DFT results

At the DFT-HSE06 level, NbZr2Zn3 intermetallic [P4/mmm, #123] shows a theoretical band gap of 0.0 eV.
According to HSE03, yttrium silver aluminum germanide (Y3AgAl3Ge2) [P-62m, #189] has a theoretical band gap of 0.0 eV.
At the DD-RSH-CAM level, zinc-blende CdTe [F-43m] (-1% biaxial strain in the (110) plane) shows a theoretical band gap of 1.7 eV. In the lab, unstrained CdTe (F-43m) shows a band gap of 1.45 eV (298 K).
At the SCAN+rVV10 level, BeTe [P-3m1] shows a theoretical band gap of 2.2 eV. In experiments on BeTe (zinc blende, F-43m), the band gap is 2.8 eV (300 K, indirect, optical reflection).
At the WC level, Ru7Ir intermetallic [P-6m2, #187] shows a theoretical band gap of 0.0 eV.
According to TASK, MgCd3Sn2O8 [R-3m] has a theoretical band gap of 1.9 eV.
According to HSE06+D3, PbBrI [R-3m] has a theoretical band gap of 2.8 eV.
According to r²SCAN+SOC, BaSrSbI [R3m] has a theoretical band gap of 1.3 eV.